At the r2SCAN meta-GGA level, Cr2CoNi2Be20Al5 [I-4m2] shows a maximum magnetic moment on an individual atom of 2.34 Bohr magnetons, a magnetisation μ0M of 0.19 T, an absolute spin polarisation at the Fermi level of 57 % and an energy of the lowest non-ferromagnetic order relative to the ferromagnetic state of 6 meV per magnetic atom.
At the r2SCAN meta-GGA level, AgMg2(PO4)2 [P21/c] (remark: the magnetic order is undecided) shows a maximum magnetic moment on an individual atom of 0.48 Bohr magnetons, a magnetisation μ0M of 0.08 T and an energy of the lowest non-ferromagnetic order relative to the ferromagnetic state of 0.0 meV per magnetic atom.
According to r2SCAN meta-GGA, La2Co2In [Cmmm] has a maximum magnetic moment on an individual atom of 1.61 Bohr magnetons, a magnetisation μ0M of 0.00 T, an absolute spin polarisation at the Fermi level of 0.00 % and an energy of the lowest non-ferromagnetic order relative to the ferromagnetic state of -29 meV per magnetic atom.
At the r2SCAN+rVV10 level, (O2)2Al4(F2)F14 [Pm] (remark: the magnetic order is undecided) shows a maximum magnetic moment on an individual atom of 0.32 Bohr magnetons, a magnetisation μ0M of 0.08 T and an energy of the lowest non-ferromagnetic order relative to the ferromagnetic state of 0.0 meV per magnetic atom.
According to r2SCAN+U, NiIn3O6 [P-1] (remark: the magnetic order is undecided) has a maximum magnetic moment on an individual atom of 1.54 Bohr magnetons, a magnetisation μ0M of 0.10 T, an absolute spin polarisation at the Fermi level of 100 % and an energy of the lowest non-ferromagnetic order relative to the ferromagnetic state of 0.0 meV per magnetic atom.
At the r2SCAN meta-GGA level, Cu4MgSc4Ti2S12 [R-3m] (remark: the magnetic order is undecided) shows a maximum magnetic moment on an individual atom of 0.59 Bohr magnetons, a magnetisation μ0M of 0.04 T and an absolute spin polarisation at the Fermi level of 52 %.
At the r2SCAN+rVV10 level, Mg2CoSe3 [P-3m1] (remark: the magnetic order is undecided) shows a maximum magnetic moment on an individual atom of 2.47 Bohr magnetons and a magnetisation μ0M of 0.00 T.
At the r2SCAN+U level, SrBiCoSbO6 [P-1] shows a maximum magnetic moment on an individual atom of 2.63 Bohr magnetons, a magnetisation μ0M of 0.00 T and an energy of the lowest non-ferromagnetic order relative to the ferromagnetic state of -9 meV per magnetic atom.
At the r2SCAN meta-GGA level, TaMnAl [Cmcm] shows a maximum magnetic moment on an individual atom of 3.04 Bohr magnetons, a magnetisation μ0M of 0.00 T, an absolute spin polarisation at the Fermi level of 0.00 % and an energy of the lowest non-ferromagnetic order relative to the ferromagnetic state of -221 meV per magnetic atom.
According to r2SCAN+U, Ti2NbO5 [Pc] has a maximum magnetic moment on an individual atom of 0.65 Bohr magnetons, a magnetisation μ0M of 0.00 T and an energy of the lowest non-ferromagnetic order relative to the ferromagnetic state of -5 meV per magnetic atom.
According to r2SCAN+rVV10, ScVAsSe2 [C2/m] has a maximum magnetic moment on an individual atom of 1.87 Bohr magnetons, a magnetisation μ0M of 0.00 T, an absolute spin polarisation at the Fermi level of 0.00 % and an energy of the lowest non-ferromagnetic order relative to the ferromagnetic state of -48 meV per magnetic atom.
At the r2SCAN meta-GGA level, ErMnGa [Pnma] (remark: 4f moments left out) shows a maximum magnetic moment on an individual atom of 3.86 Bohr magnetons, a magnetisation μ0M of 0.00 T, an absolute spin polarisation at the Fermi level of 0.00 % and an energy of the lowest non-ferromagnetic order relative to the ferromagnetic state of -79 meV per magnetic atom.
According to r2SCAN meta-GGA, FeGa [P4/mmm] has a maximum magnetic moment on an individual atom of 2.61 Bohr magnetons, a magnetisation μ0M of 0.00 T, an absolute spin polarisation at the Fermi level of 0.00 % and an energy of the lowest non-ferromagnetic order relative to the ferromagnetic state of -134 meV per magnetic atom.
At the r2SCAN+rVV10 level, Ag2BiGeO5 [P21/c] shows a maximum magnetic moment on an individual atom of 0.37 Bohr magnetons, a magnetisation μ0M of 0.00 T and an energy of the lowest non-ferromagnetic order relative to the ferromagnetic state of -19 meV per magnetic atom.
According to r2SCAN+rVV10, Bi2CrSbS6 [P21/c] (remark: the magnetic order is undecided) has a maximum magnetic moment on an individual atom of 2.74 Bohr magnetons, a magnetisation μ0M of 0.15 T and an energy of the lowest non-ferromagnetic order relative to the ferromagnetic state of 0.0 meV per magnetic atom.
According to DFT (PBEsol), FeNiSi [Pnma] (remark: the magnetic order is undecided) has a maximum magnetic moment on an individual atom of 0.34 Bohr magnetons, a magnetisation μ0M of 0.00 T, an absolute spin polarisation at the Fermi level of 0.00 % and an energy of the lowest non-ferromagnetic order relative to the ferromagnetic state of -1 meV per magnetic atom.
At the r2SCAN+U level, Fe3GaO4F4 [Pm] shows a maximum magnetic moment on an individual atom of 3.91 Bohr magnetons, a magnetisation μ0M of 0.00 T and an energy of the lowest non-ferromagnetic order relative to the ferromagnetic state of -156 meV per magnetic atom.
At the r2SCAN+rVV10 level, Nb2VS4 [Pbcn] shows a maximum magnetic moment on an individual atom of 2.06 Bohr magnetons, a magnetisation μ0M of 0.00 T and an energy of the lowest non-ferromagnetic order relative to the ferromagnetic state of -137 meV per magnetic atom.
According to r2SCAN meta-GGA, ScFeRh2Al2 [P4/mmm] has a maximum magnetic moment on an individual atom of 2.16 Bohr magnetons, a magnetisation μ0M of 0.00 T, an absolute spin polarisation at the Fermi level of 0.00 % and an energy of the lowest non-ferromagnetic order relative to the ferromagnetic state of -65 meV per magnetic atom.
At the r2SCAN meta-GGA level, Co2Mo5N8 [P2/c] shows a maximum magnetic moment on an individual atom of 2.26 Bohr magnetons, a magnetisation μ0M of 0.00 T, an absolute spin polarisation at the Fermi level of 0.00 % and an energy of the lowest non-ferromagnetic order relative to the ferromagnetic state of -67 meV per magnetic atom.
At the r2SCAN meta-GGA level, Sc2CrMoN5 [P21/m] shows a maximum magnetic moment on an individual atom of 2.29 Bohr magnetons, a magnetisation μ0M of 0.00 T, an absolute spin polarisation at the Fermi level of 0.00 % and an energy of the lowest non-ferromagnetic order relative to the ferromagnetic state of -93 meV per magnetic atom.
According to r2SCAN meta-GGA, thulium monotelluride [P63/mmc] (remark: 4f moments left out) has a maximum magnetic moment on an individual atom of 0.22 Bohr magnetons, a magnetisation μ0M of 0.10 T and an absolute spin polarisation at the Fermi level of 20 %.
At the r2SCAN+U level, MgTi2O4 [Imm2] shows a maximum magnetic moment on an individual atom of 0.68 Bohr magnetons, a magnetisation μ0M of 0.00 T and an energy of the lowest non-ferromagnetic order relative to the ferromagnetic state of -47 meV per magnetic atom.
According to r2SCAN+U, KMgFe(PO4)2 [P21/c] has a maximum magnetic moment on an individual atom of 3.94 Bohr magnetons, a magnetisation μ0M of 0.00 T and an energy of the lowest non-ferromagnetic order relative to the ferromagnetic state of -8 meV per magnetic atom.